With HSE06, we obtain for the B_{C}–Al_{Si} center in 4H-SiC (4H polytype, charge -1, spin 1/2, on the hexagonal site of Si and the quasi-cubic site of C, about Cs symmetry, nucleus: Si with 3 C at 1.89 to 1.91 Å and 1 B at 1.91 Å, 1.91 Å from the atom with the most spin, mean of 2 alike) a local spin population from Voronoi analysis of 0.018 electrons, a s contribution to the site's PAW-sphere spin magnetisation of -0.002 electrons and a d-orbital spin population in the atom's PAW sphere of 0.009 electrons. Calculations on the Ti_{Hf}–Sc_{Hf} center in monoclinic HfO2 [P2_1/c] (charge 0, spin 1/2, about C1 symmetry, nucleus: Sc with 7 O at 2.12 to 2.32 Å, part of the defect, 2.19 Å from the atom with the most spin) with PBEsol on HSE06 geometries (remark: a lower, rearranged state exists) yield a local spin population from Voronoi analysis of -0.008 electrons. With r2SCAN on HSE06 geometries, we obtain for Ti on Zr's site next to a vacancy of O in monoclinic ZrO2 [P21/c] (charge 0, spin 1, on the O site with 3 Zr at a mean 2.09 Å, about C1 symmetry, nucleus: O with 4 Zr at 2.10 to 2.28 Å, 4.92 Å from the atom with the most spin) a local spin population from Voronoi analysis of 0.009 electrons. Calculations on In on Si's site next to S on Si's site in diamond cubic Si [Fd-3m] (charge 0, spin 1/2, about C3v symmetry, nucleus: Si with 4 Si at 2.35 to 2.36 Å, 3.86 Å from the atom with the most spin, mean of 3 alike) with r2SCAN on HSE06 geometries (remark: probably depends on the cell's size) yield a local spin population from Voronoi analysis of 0.009 electrons.